Simulation summary

(010)-oriented Cs2Se4Sn2Sr surface (space group C2/m, #12), 4.2 Å film; r2SCAN (remark: doubtful: the cells may differ in a second way, such as a distortion that only some of them made, so their differences needn't come from the stated change); computed energy band gap: 1.44 eV
H2MnOCl2 (space group Pnma), (100) surface, 4.4 Å film; HSE06; computed energy band gap: 4.53 eV
Fe3Sc2Si (space group P63/mmc, #194); r2SCAN; density of states N(E) averaged over approximately EF ± 0.4 eV: 0.729 states/eV per atom; spin polarization around the Fermi energy: -38.01 %; largest single-site spin moment (m_max): 2.363 μ_B
Y2Au2In (space group P4/mbm); HSE06; density of states N(E) averaged over approximately EF ± 0.4 eV: 0.488 states/eV per atom
CuSr (space group R-3m, #166); HSE06; computed energy band gap: 0.00 eV
AlGeO3 (space group P-31m, #162); HSE12; effective mass of electrons: 0.41 m₀
(100)-oriented BaBiGePt2 surface (space group P21/m, #11), 19.1 Å film; r2SCAN; density of states N(E) averaged over approximately EF ± 0.2 eV: 0.446 states/eV per atom
S5Se3Sn2Ti2 (space group Cm, #8), S-site N (site 3 of 4), 1 in 10; r2SCAN; length of lattice vector a: 12.38 angstrom; lattice parameter b: 7.364 angstrom; c-axis lattice parameter: 7.038 angstrom; mean dopant–neighbour distance over the 3 closest atoms: 2.047 angstrom; volume change per atom: -2.789 %
AgBC4N4 (silver tetracyanoborate) (space group P-43m, #215), B-site Sb, 1 in 4; r2SCAN+rVV10; computed largest Eg near the Fermi energy: 3.281 eV; computed ε(lowest unoccupied) − ε(highest occupied): 3.281 eV
SrMg2Ag9 (space group C2/m), In substituting for Ag (site 1 of 3), 1 in 27; LDA (remark: doubtful: it includes the strain energy of another functional's geometry); energy of substitution: -0.19 eV
LiPbRhZr (space group F-43m, #216), Pb-site Ge, 1 in 8; r2SCANh; computed largest Eg near the Fermi energy: 1.740 eV; computed ε(lowest unoccupied) − ε(highest occupied): 1.740 eV
Br5Cs2IZr (space group I4mm, #107), Cs-site Rb, 1 in 8; AM05 (remark: doubtful: it includes the strain energy of another functional's geometry); energy of substitution: 0.36 eV
Ge2PdPtZr2 (space group Pmc21, #26); r2SCAN; computed energy band gap: 0.00 eV
MgSc2InN (space group P4/mmm); r2SCAN; length of lattice vector a: 4.452 angstrom; c-axis lattice parameter: 4.344 angstrom
Cl6MnNa2Pb (space group R3, #146), neutral Na vacancy defect (site 1 of 2), 30-atom cell, from the pure elements; PET-OMat-S (machine-learned potential); defect formation enthalpy ΔHf: 3.20 eV
La2FeAlO6 (space group C2/m), Zn substituting for Al, 1 in 4; r2SCAN+rVV10 (remark: not the ground state; doubtful: it includes the strain energy of another functional's geometry); energy of substitution: 5.26 eV
O2Sc4Sn3Y2 (space group I4/mmm, #139), Sn-site As (8-fold site), 1 in 9; r2SCAN; energy of substitution: -1.37 eV
TaMoN (space group P4/nmm), Fe substituting for Mo, 1 in 8; PBEsol; density of states N(E) averaged over approximately EF ± 0.4 eV: 0.375 states/eV per atom; spin polarization around the Fermi energy: 7.38 %; total spin moment per cell: 0.481 μ_B; largest single-site spin moment (m_max): 0.532 μ_B
YAu2Ga2 (space group I4/mmm), Al substituting for Ga, 1 in 10; PBEsol; energy of substitution: -0.29 eV
CsVCl6 (space group F-43m); revM06; computed largest Eg near the Fermi energy: 3.884 eV; computed ε(lowest unoccupied) − ε(highest occupied): 3.884 eV
C3Si7 (space group Cm, #8), Si-site Bi (site 4 of 7), 1 in 21; r2SCAN+D3(BJ)-ATM (remark: doubtful: it includes the strain energy of another functional's geometry); energy of substitution: 2.11 eV
MgSn4Te5 (space group C2/m, #12), Sn-site Bi (site 2 of 2), 1 in 12; r2SCAN; computed ε(lowest unoccupied) − ε(highest occupied): 0.000 eV
CdS2Se2Zn3 (space group Cm, #8), Cd-site In, 1 in 4; HSE06 (remark: doubtful: a missing or small moment may come from starting with too little spin, or none); computed ε(lowest unoccupied) − ε(highest occupied): 0.000 eV
GePRu2Sr (space group I4mm, #107), Ru-site Co, 1 in 10; HSE06; energy of substitution: 1.03 eV
Cu5Sc (space group P6/mmm, #191); PBEsol; heat of formation: -0.13 eV per atom
Ga7AlP8 (space group R3m), neutral Ga vacancy (site 4 of 7), 48-atom cell, from the pure elements; PET-OMat-S (machine-learned potential); defect formation enthalpy ΔHf: 4.16 eV
Co2PdSi2 (space group P4/mbm, #127); r2SCAN-L; density of states N(E) averaged over approximately EF ± 0.2 eV: 0.545 states/eV per atom
BiLaO6PbSn (space group R3, #146); vdW-DF (remark: doubtful: the cell and its end members may not have kept one structure); energy relative to the composition-weighted average of La2PbSnO6 and Bi2PbSnO6 in their R3 forms: 7.705 meV atom⁻¹
NbRuNiAl (space group I-4m2); PET-OMat-S (machine-learned potential); polycrystalline shear modulus in the Voigt-Reuss-Hill approximation: 58.85 GPa; VRH Young's modulus: 160.5 GPa; second-order elastic constant C11: 235.8 GPa; second-order elastic constant C12: 163.8 GPa; second-order elastic constant C13: 180.6 GPa; second-order elastic constant C33: 243.1 GPa
(110)-oriented Ir2Sn3 surface (space group C2/c, #15), 10.3 Å film; PBEsol; density of states N(E) averaged over approximately EF ± 0.2 eV: 0.536 states/eV per atom
Ag5CaLa4 (space group P4/mmm, #123); BEEF-vdW; density of states N(E) averaged over approximately EF ± 0.2 eV: 1.060 states/eV per atom
Ga4Li4S4Se3Te (space group P1, #1); HSE06; heat of formation: -1.05 eV per atom